DFT-PBEsol gives a (010)-oriented surface of AgRb$_{2}$Cl$_{7}$ [C2/m, No. 12] (10.3 Å thick layer) a surface formation energy of 0.12 J/m².
HISS predicts that Hf3ZrMn2 [P4/mmm] has an electronic density of states near the Fermi level (within about 0.4 eV) of 0.588 states/eV per atom.
vdW-DF3-opt2 predicts that a (010)-oriented surface of BiInTe [Pnma, No. 62] (6.7 Å thick layer) has a CBM depth below vacuum of 4.09 eV.
HSE03 predicts that a (010)-oriented surface of WLuO$_{4}$ [P2/c, No. 13] (11.0 Å thick layer) (remark: doubtful) has a computed E$_{g}$ (direct) of 0.449 eV.
DFT-PBEsol predicts that a (100)-oriented surface of Y$_{2}$Sb [I4/mmm, No. 139] (8.7 Å thick layer) has an E$_{vac}$ − E$_{F}$ of 3.25 eV.
HISS gives Si substituting for Sn in Zn2Sn2AsSb3 [C2] (1 in 8) (remark: doubtful: the k-points may have missed a band edge, or a crossing of bands) a computed largest energy gap near the Fermi level of 0.918 eV and a computed electronic gap between occupied and empty levels of 0.918 eV.
hybrid DFT (HSE06) predicts that Ti at the vanadium position (next to 3 Ge and 7 Si) in ordered VMoGe$_{1.5}$Si$_{2.5}$ [Amm2, No. 38] (1 in every 6 substituted) has a substitution energy of -0.01 eV.
DFT-PBEsol predicts that a (100)-oriented surface of Nb$_{5}$Ta$_{8}$ [P$\bar{1}$, No. 2] (10.5 Å thick layer) has a surface formation energy of 2.70 J/m².
DFT-PBEsol predicts that SrZrAs2O8 [C2/m] has an electron effective mass m* of 0.90 m₀.
hybrid DFT (HSE06) gives the (110) surface of Sc2AgGa [P4/mmm] (11.7 Å film) an E$_{vac}$ − E$_{F}$ of 3.75 eV.
rev-vdW-DF2 gives VOF$_{2}$ [Imm2, No. 44] a net spin moment of 0.25 μB/atom.
DFT (LDA) predicts that AlB2N2P [P3m1] (remark: doubtful: it includes the strain energy of another functional's geometry) has a formation energy from the elements of -0.72 eV atom⁻¹.
DFT-PBEsol predicts that N at the O position (next to 3 Al and 1 Mg) in ordered MgGa$_{0.5}$Al$_{1.5}$O$_{4}$ [R3m, No. 160] (1 in every 32 substituted) has a substitution energy of 6.09 eV.
PET-MAD-S 1.6 (machine-learned potential) predicts that ordered Hf$_{0.5}$Ti$_{1.5}$Al [P$\bar{3}$m1, No. 164] has a bulk elastic modulus of 116 GPa.
hybrid DFT (HSE06) predicts that a (100)-oriented surface of SnHgTl$_{2}$Te$_{4}$ [I$\bar{4}$2m, No. 121] (16.8 Å thick layer) has a computed band gap E$_{g}$ of 1.14 eV.
PBEsol+DMFT gives a (010)-oriented surface of Al$_{2}$Ni$_{2}$CoTi [Cmmm, No. 65] (12.4 Å thick layer) a computed band gap E$_{g}$ of 0.00 eV.